Simulation summary

When an inhibitor layer of benzoic acid (bound by PhCOOH + OH* → C7H5O2* + H2O) on amorphous Al2O3 with 7.2 OH per nm² (1.11 nm² cell, 0.9 molecules per nm²) is calculated with r2SCAN+rVV10 (remark: one patch of a glass that a learned potential made; the slab has a lower form), the average length of the O–Al bonds anchoring the molecules to the surface is 2.01 Å, the mean Bader charge of the largest adsorbed fragment of a molecule is -0.89 e and the shift in the slab cell's dipole moment on inhibitor coverage, relative to the uninhibited surface (positive end towards vacuum counted as positive) is 0.47 e Å.